Simulation summary

MS-B86bl predicts that Ti3Mn8Ga in P3m1 has an electronic density of states near the Fermi level (within about 0.4 eV) of 1.064 states/eV per atom.
HSE03 predicts that the tetragonal Fe2Ge2Th (101) surface in I4/mmm, tetragonal (11.3 Å film) (remark: doubtful: it includes the strain energy of another functional's geometry) has a specific surface energy of -0.6 J m⁻².
rev-vdW-DF2 predicts that the L21 GaNi2Zr (110) surface (6.4 Å film) (remark: doubtful) has an electronic density of states near the Fermi level (within about 0.2 eV) of 0.568 states/eV per atom.
PBEsol gives the (11-20) surface of InAl3N2P2 in P3m1 (8.8 Å film) an IP of 4.7 eV.